{"formula": "diamond (C)", "case": "Al_C-N_C complex, charge -1, spin 1/2, about Cs symmetry, nucleus: C with 4 C at 1.53 to 1.55 Å, 2.36 Å from the atom with the most spin", "xc": "PBEsol on HSE06 geometries", "isotropic ¹³C hyperfine coupling a [MHz]": 20.0, "axial ¹³C hyperfine coupling b (A∥ = a + 2b) [MHz]": 1.28, "net spin on the atom (in its Voronoi cell) [electrons]": 0.016}
{"formula": "4H-SiC", "case": "B_Si-S_C complex, 4H polytype, charge 0, spin 1/2, on the hexagonal site of C and the hexagonal site of Si, about Cs symmetry, nucleus: C with 4 Si at 1.84 to 1.89 Å, 1.84 Å from the atom with the most spin", "xc": "PBEsol on HSE06 geometries", "remark": "the cell is far too small for this state; sensitive to the k-mesh; rough, as it's sensitive to the k-mesh", "isotropic ¹³C hyperfine coupling a [MHz]": 37.6, "axial ¹³C hyperfine coupling b (A∥ = a + 2b) [MHz]": -0.25}
{"formula": "β-Si3N4", "case": "C_Si-Hf_Si complex, charge +1, spin 1/2, about C1 symmetry, nucleus: C with 3 N at 1.34 to 1.39 Å, part of the defect, 2.67 Å from the atom with the most spin", "xc": "PBEsol on HSE06 geometries", "isotropic ¹³C hyperfine coupling a [MHz]": 0.11, "axial ¹³C hyperfine coupling b (A∥ = a + 2b) [MHz]": 0.71, "net spin on the atom (in its Voronoi cell) [electrons]": 0.000}
{"formula": "hexagonal BN", "case": "C_B-V_B complex, at the measured lattice, charge -1, spin 1/2, about Cs symmetry, nucleus: C with 3 N at 1.27 to 1.42 Å, part of the defect, 3.0 Å from the atom with the most spin", "xc": "HSE06 hybrid DFT", "isotropic ¹³C hyperfine coupling a [MHz]": -0.66, "axial ¹³C hyperfine coupling b (A∥ = a + 2b) [MHz]": 0.53, "net spin on the atom (in its Voronoi cell) [electrons]": -0.001}
{"formula": "alpha-Al2O3", "sg": "#167", "case": "C_Al-Ge_Al complex, charge +1, spin 1/2, about C3 symmetry, nucleus: C with 3 O at 1.39 Å, part of the defect and with the most spin", "xc": "DD-PBE0 on HSE06 geometries", "isotropic ¹³C hyperfine coupling a [MHz]": 392, "axial ¹³C hyperfine coupling b (A∥ = a + 2b) [MHz]": 81.1, "net spin on the atom (in its Voronoi cell) [electrons]": 0.685}
{"formula": "m-HfO2", "case": "C_O-Zr_Hf complex, charge +3, spin 1/2, on the O site with 3 Hf at a mean 2.08 Å, about C1 symmetry, nucleus: C with 2 O at 1.38 to 1.40 Å, 2 Hf at 2.31 to 2.45 Å and 1 Zr at 2.63 Å, part of the defect and with the most spin", "xc": "HSE06 hybrid DFT", "isotropic ¹³C hyperfine coupling a [MHz]": 95.4, "axial ¹³C hyperfine coupling b (A∥ = a + 2b) [MHz]": 59.7, "net spin on the atom (in its Voronoi cell) [electrons]": 0.546, "net s spin on the atom (in its PAW sphere) [electrons]": 0.023, "net p spin on the atom (in its PAW sphere) [electrons]": 0.298}
{"formula": "diamond-cubic Ge", "sg": "#227", "case": "C_Ge-N_Ge complex, at the measured lattice, charge -2, spin 1/2, about C1 symmetry, nucleus: C with 1 N at 1.24 Å and 2 Ge at 2.05 to 2.10 Å, part of the defect, 4.3 Å from the atom with the most spin", "xc": "r2SCAN on HSE06 geometries", "remark": "probably depends on the cell's size; in a test radical the isotropic part was over 25% off the all-electron value", "isotropic ¹³C hyperfine coupling a [MHz]": 2.81, "axial ¹³C hyperfine coupling b (A∥ = a + 2b) [MHz]": -0.16}